Calculated properties

formula  system  theory  remark  IR band intensity per simulation cell (sum over both field directions parallel to the surface) [km/mol]
α-cristobalite SiO<sub>2</sub>(101) with a single-silanol density of 4.9 nm⁻²  band of the bend of OH bonded to Si (mixed with the Si-O stretch of OH bonded to Si; motion of the slab's own bonds; 4 modes per cell) at the reacting site before the step O-H* + MoOCl4 → O-MoOCl3* + HCl, 1.6 nm² cell  DFT-PBEsol  not checked against measurements; rough, from few k-points  410